Calculated properties

Crystal	Space group	Method	Result
GaRh₂Zn	Fm3̄m, #225	r2SCAN	density 10.61 g/cm³; mean distance to the nearest neighbour 2.587 Å; lattice constant a 5.975 Å; mean distance from the Rh site to its 8 nearest neighbours 2.587 Å
AuBaSi	Pmma, #51	r2SCAN	density 7.385 g/cm³; mean distance to the nearest neighbour 2.760 Å; lattice constant a 4.135 Å; lattice constant b 4.862 Å; lattice constant c 8.107 Å; mean distance from the Ba site to its 14 nearest neighbours 3.611 Å